Simulation summary

With AM05, we obtain for Sr-site Ba in rock salt SrTe in Fm3̄m (on 1 of 16 sublattice sites) (remark: doubtful: it includes the strain energy of another functional's geometry) a ΔE_sub of -0.05 eV.
With PBEsol, we obtain for Sb substituting for Ge (site 1 of 4) in SnGe4Si7 in P1 (1 in 8) (remark: doubtful: it includes the strain energy of another functional's geometry) a ΔE_sub of 0.78 eV.
Calculations on tetragonal FeCo₈Se₃S₅ in I4mm with PET-OMat-S (machine-learned potential) yield a Voigt–Reuss–Hill shear modulus of 44.62 GPa, a polycrystalline Young's modulus (Hill) of 119.3 GPa, a maximum phonon frequency at Γ (simulation cell) of 413.9 cm⁻¹, a ΔE_mix vs. Fm3̄m FeCo₈S₈ and Fm3̄m FeCo₈Se₈ of 22.06 meV per atom, a Hill-averaged Poisson ratio of 0.337 and a longitudinal sound velocity vl (polycrystalline) of 5.469 km/s.
With PBEsol, we obtain for a (110)-oriented surface of cubic NbCoPb in F4̄3m (4.2 Å thick film) a mean nearest-neighbor separation of 2.414 Å, a film thickness (nucleus to nucleus) of 2.963 Å and a separation of the closest pair of atoms of 2.265 Å.
With PBEsol, we obtain for a (110) film of Fe₃Ni₂ (~8 Å slab cut parallel to {321} of the cubic parent structure, with Ru occupying the outermost Fe sites) a work function φ of 4.80 eV.
With PBE0@PBE, we obtain for a (101̄0)-oriented surface of lonsdaleite (C) in P6₃/mmc (H-terminated 4.4 Å slab) a calculated minimum direct energy gap of 4.100 eV. In experiments on bulk C (diamond, Fd-3m), the smallest direct gap is 7.3 eV (Γ25'v to Γ15c).
With BLYP, we obtain for Zn substituting for Cu in Cu2O in Pn-3m (1 in 16) (remark: doubtful: it includes the strain energy of another functional's geometry) a ΔE_sub of -0.22 eV.
Calculations on a (110)-oriented surface of zircon (ZrSiO₄) (4.7 Å thick film) with PBEsol yield a calculated minimum direct energy gap of 4.034 eV.
Calculations on Sn-site Bi in cubic Cs₂SnI₆ in Fm3̄m (on 1 of 4 sublattice sites) with PET-MAD-S 1.6 (machine-learned potential) yield a ΔE_sub of 0.30 eV.
Calculations on a (100)-oriented surface of orthorhombic IrNiSi₂ in Pmn2₁ (3.5 Å thick film) with PBE yield a work function φ of 4.55 eV.
Calculations on a sheet of orthorhombic ZrTe₅ in Cmcm (1-layer slab) with r²SCAN+D3(BJ) yield a calculated energy gap of 0.00 eV. In the lab, ZrTe5 (Cmcm) shows a band gap of 0.08 eV (monolayer, 2D topological insulator gap, at surface step edge).
Calculations on a sheet of SnSSe with PBEsol (remark: doubtful) yield a CBM depth below vacuum of 5.39 eV.